First-principles data

(OH + H)/Si(100)-(2×1) with one pair on every dimer and all pairs oriented alike along the row, band of the Hf-O stretch of O bonded to Hf and Si (mixed with the motion of the slab's own bonds; one mode per cell) at the reacting site after the step O-H* + Hf(NEtMe)4 → O-Hf(NEtMe)3* + HNEtMe, A$_{cell}$ = 1.2 nm² by DFT (PBEsol) (remark: the product may have lower forms) -> harmonic frequency 457 1/cm
180° (100) wall between ferroelectric domains of Pca21 orthorhombic HfO$_2$, with the tetragonal pattern kept and the polar layers shifted by half a cell by DFT (PBEsol) (remark: not checked against measurements) -> domain-wall energy 437.1 mJ/m², domain-wall migration barrier for a one-step shift of the whole wall, with O staying in its cation tetrahedron 7.5 mJ/m², change in polarization across the wall, with oxygen staying in its cation tetrahedron 108.7 μC/cm2
amorphous-phase InGaZnO$_4$, one H2 molecule, at the limiting constriction of one cell, ringed by 2 Ga, 1 In, 2 Zn and 5 O atoms, centre 1.55 Å from the nearest atom of the unperturbed matrix, nearest contact H–O at 1.86 Å by PBE0-D3(BJ) on r²SCAN+rVV10 geometries (remark: not checked against measurements; a learned potential made the glass; bonds of the glass change; for the intact gas, which may also react with the glass) -> percolation barrier for permeation through the glass, measured from the free gas 1.76 eV
InAl7N8 [Cm], La on In's site, an ordered alloy by r²SCAN with HSE06 band edges + a polaron self-interaction correction -> ZPL of the conduction-band-to-defect transition (initial charge state +1) 3.48 eV, d$_{FC}$ (electron capture, initial charge state +1) 0.66 eV, average phonon energy ⟨ħω⟩ for electron trapping at a defect of charge +1 69 meV, lower bound on the electron–phonon coupling strength (Huang–Rhys S) for electron capture at defect charge +1 9.5, classical ΔE$_b$ for nonradiative electron capture at charge +1 3.03 eV, PL band width W(300 K) for electron capture by the +1 state 0.54 eV
gas-phase reaction WCl5 + HOSiH2OSiH2OH → W(OSiH2OSiH2OH)Cl4 + HCl, second reactant: a molecular model of a pair of neighbouring silanols; surface modeled: silica by r²SCAN-D4//ωB97X-D3(BJ) (remark: not checked against measurements; the new group bends back onto the metal, which a surface may not allow; strong spin-orbit coupling is left out) -> enthalpy of reaction at 298 K -77.3 kJ/mol
4H-SiC [P63mc], Co on Si's site, 4H polytype, charge -2, spin 3/2, on the hexagonal site of Si, about C3v symmetry, nucleus: C with 4 Si at 1.87 to 1.90 Å, 4.77 Å from the atom with the most spin, mean of 9 alike by r²SCAN on HSE06 geometries -> Voronoi spin population of the atom 0.011 electrons
hydroxylated α-cristobalite SiO$_2$(101) with 4.9 single silanols per nm², reaction O-SiH2(NHtBu)* + H → O-SiH2* + tBuNH2 (ligand's removal by a hydrogen atom; following O-H* + SiH2(NHtBu)2 → O-SiH2(NHtBu)* + tBuNH2; the grafted Si is bonded to one O of the surface), lateral cell area of 1.63 nm² by rev-vdW-DF2//r²SCAN+rVV10 (remark: not checked against measurements) -> adsorption energy before reaction (negative if bound) -0.07 eV, reaction energy from separated reactants to separated products 0.36 eV, E(separated products, best site found) − E(separated reactants) 0.28 eV
cubic C [Fd-3m, #227], vacant C lattice site, 1E20 defects/cc, defect charge +2, free-carrier scattering off by HSE06 (partly with r²SCAN force constants) + T-matrix and Boltzmann transport (remark: the same calculation in r2SCAN missed its lab check on dopants that give free carriers; from a small supercell, whose images affect the defect strongly; a lower structure may have been missed; this charge state may not be the stable one) -> lattice thermal conductivity (T = 300 K, boundary mean free path Λ$_b$ = 20 nm) 59.2 W/(m·K), lattice thermal conductivity (T = 300 K, boundary mean free path Λ$_b$ = 100 nm) 147 W/(m·K), lattice thermal conductivity (T = 300 K, boundary mean free path Λ$_b$ = 1000 nm) 302 W/(m·K)
tetragonal B2 Co2 Y1 [I4/mmm, #139], (110) single crystal, in-plane transport perpendicular to [1-10], fully diffuse surface scattering (p = 0) by r²SCAN + a Boltzmann size-effect model (remark: not checked against measurements; its bulk resistivity comes from a calculation that missed its lab check) -> ρ$_{film}$ (5 nm, 295 K) 20.3 μΩ-cm, ρ$_{film}$ (10 nm, 295 K) 15.0 μΩ-cm, ρ$_{film}$ (20 nm, 295 K) 12.1 μΩ-cm
the gas-phase reaction Nb(OtBu)5 + H2O → Nb(OH)(OtBu)4 + tBuOH by ωB97M-V//PBE0-D3(BJ) (remark: not checked against measurements; the saddle lies below the separated products; the reactants first form a complex; the barrier from the reactants' complex may be much higher) -> ΔH‡ (298 K), one step, relative to separated reactants -21.3 kJ/mol, apparent Gibbs free energy barrier of the single step at 298 K and 1 bar, relative to infinitely separated reactants 31 kJ/mol, apparent Gibbs free energy barrier of the single step at 500 K and 1 bar, relative to infinitely separated reactants 66 kJ/mol, apparent Gibbs free energy barrier of the single step at 700 K and 1 bar, relative to infinitely separated reactants 100 kJ/mol
the aqueous cleavage of the Si-N bond of Si(NH2)2(OH)-NHSiH3 (a cluster model of silicon nitride) by water (helped by acetic acid), 3 further explicit waters, etchant at 1 mol/L, associative path by ωB97M-V/SMD//B3LYP-D4 (remark: this method missed its lab check; probably overstates the barrier, as another protonated group would leave first; ωB97M-V's Si-N barriers are far below those from measured etch rates) -> Gibbs energy of activation at 25 °C taken as the largest increase from the reactants or any preceding minimum 42.7 kJ/mol, log10 k (Eyring, per bond, k in s⁻¹, 25 °C, 1 M etchant) 5.3
polar Pca2₁ HfO$_2$ with cation-site fractions of 12.5% Ga and 12.5% Nb, σ = 0, Hf$_{24}$Ga$_4$Nb$_4$O$_{64}$ SQS (one configuration), monodomain, direction 1 = longest axis, direction 3 = +P defined from the fluorite structure by r²SCAN+rVV10 (remark: not checked against measurements; uncertain, as one strain is very soft) -> piezoelectric modulus d$_{31}$ -12.7 pm/V, piezoelectric modulus d$_{32}$ -2.2 pm/V, piezoelectric modulus d$_{15}$ -8.9 pm/V, piezoelectric modulus d$_{24}$ 10.0 pm/V
a-In–Ga–Zn–O with cation ratio In:Ga:Zn = 3:1:1, In atom (with a share of the trapped electrons; neighbours O at 2.16, 2.18, 2.18 and 2.59 Å; nearest metal Zn at 3.03 Å; 2.01 Å from the defect) at an O vacancy (charge 0; the missing O was bonded to 2 In and 1 Zn; nearest metals In at 2.0 Å, Zn at 2.1 Å, In at 2.6 Å, In at 2.7 Å and Ga at 3.4 Å) by LAK on r²SCAN geometries (remark: such values missed their lab check, which had only other elements; a learned potential made the glass; it may ionize in a larger cell) -> ¹¹⁵In quadrupolar coupling constant C_Q 159 MHz, quadrupole asymmetry parameter η 0.70
reaction Ta((CH3)3CN)(N(CH3)2)2(NH3)* → Ta((CH3)3CN)(N(CH3)2)2* + NH3* on N-terminated ε-TaN(10-11) by harmonic transition-state theory on optB88-vdW//rev-vdW-DF2 (remark: the same calculation in rev-vdW-DF2 missed its lab check on barriers) -> log10 k$_{fwd}$ (s⁻¹) at 200 °C 10.5, log10 k$_{fwd}$ (s⁻¹) at 300 °C 11.2, log10 k$_{fwd}$ (s⁻¹) at 400 °C 11.6, log10(k$_{rev}$/s⁻¹) at 300 °C, per site at unit coverages -2.8
AlH(CH3)Cl adsorbed on Al-terminated Al3Ti(110) by detailed balance with unit sticking on r²SCAN+rVV10//rev-vdW-DF2 (remark: the same calculation in rev-vdW-DF2 missed its lab check on binding energies; some starts fell apart, so it may be short-lived) -> log10 k$_{des}$(200 °C) in s⁻¹ -2.8, log10 k$_{des}$(300 °C) in s⁻¹ 0.7, log10 k$_{des}$(400 °C) in s⁻¹ 3.1
bare NiSi(010), in the setting Pnma, whose b is the shortest axis, Ta atom (in Cl3Ta; bonded to 3 Cl, and to Si and 2 Ni of the surface) of reacted TaCl5 (split into Cl3Ta (on Ni and Si) and 2 × Cl (on Si)), coverage 0.89 per nm² by PBEsol ΔSCF on r²SCAN+rVV10 geometries (remark: not checked against measurements; the thin slab distorts; the surface is metastable, as it has a lower form; other products may be lower; less sure for a transition metal in a compound) -> tantalum 4f7/2 core-electron binding energy shift (ΔCEBE) from Ta bonded to 5 Cl in gaseous TaCl$_5$, after addition of the work function of the surface without adsorbate -4.44 eV